| crystal | symmetry | method | remark | highest optical phonon frequency at Γ [cm^-1] |
|---|---|---|---|---|
| MgCd2Zn3S6 | P3m1 | MACE-MPA-0 (machine-learned potential) | without LO-TO splitting | 357 |
| HfPd3 | Pm-3m, #221 | optB86b-vdW | without LO-TO splitting | 204 |
| La3ZnGa2 | P4/mmm | HSE06 | without LO-TO splitting | 129 |
| MgLaSn | I4/mmm, #139 | SevenNet-l3i5 (machine-learned potential) | without LO-TO splitting | 194 |